First-principles data

We ran LDA on Pb4C3Ge in P-43m and found that its lowest optical phonon at the zone centre (negative if imaginary) is 67.94 cm⁻¹.

When ordered Sn0.25Ge0.75 in R3m (shear strain of +1.5% between the [0001] and [1-100] directions) is calculated with GFN1-xTB (tight binding), the energy relative to the unstrained cell is 0.477 meV/atom and the shear stress is 0.375 GPa.